First-principles data

When the band of the Si-O stretch of OH bonded to Ru and Si (one mode per cell) at the reacting site after the step O-Ru(C5H5)* + HCOOH → O-Ru(O2CH)* + CpH (earlier: RuCp2 binds at O-H and loses Cp as CpH) on hydroxylated α-cristobalite SiO2(101) (single silanols, 4.9 OH/nm²) (in-plane cell area of 1.6 nm²) is calculated with GGA-PBEsol (remark: the product may have lower forms), the bond length averaged over the stretching bonds is 1.693 Å.